Simulation summary

We ran r²SCAN on NaAlP₂S₆ [Fdd2, no. 43] (at 300 kelvin) and found that its upper cut-off frequency enclosing 50% of the integrated spectral thermal conductivity κ(ω) is 41 cm^-1 and its upper cut-off frequency enclosing 90% of the integrated spectral thermal conductivity κ(ω) is 96 cm^-1.
We ran r²SCAN on TaPt₃ [Pmmn, no. 59] (at 600 kelvin) and found that its upper cut-off frequency enclosing 50% of the integrated spectral thermal conductivity κ(ω) is 74 cm^-1 and its upper cut-off frequency enclosing 90% of the integrated spectral thermal conductivity κ(ω) is 136 cm^-1.
When Sr₂OTe [P4/nmm, no. 129] (at 300 kelvin) is calculated with r2SCAN+rVV10, the upper cut-off frequency enclosing 50% of the integrated spectral thermal conductivity κ(ω) is 58 cm^-1 and the upper cut-off frequency enclosing 90% of the integrated spectral thermal conductivity κ(ω) is 150 cm^-1.
We ran r2SCAN+U on BaSr2Mn2Si4O14 [C2] (at 300 K) and found that its upper cut-off frequency enclosing 50% of the integrated spectral thermal conductivity κ(ω) is 58 cm^-1 and its upper cut-off frequency enclosing 90% of the integrated spectral thermal conductivity κ(ω) is 172 cm^-1.